Calculated properties

With r²SCAN, we obtain for a free-standing (111) slab, 1.19 nm thick, of Ag (Fm-3m) (thickness: 5 atomic layers, adsorbate: H (ordered, top side only), coverage: 6.9 atoms/nm²) (remark: the adsorbed layer is unstable against desorbing as molecules) a height of H above the film's highest atom of 0.82 Å and a shortest distance from adsorbed H to Ag of 1.88 Å.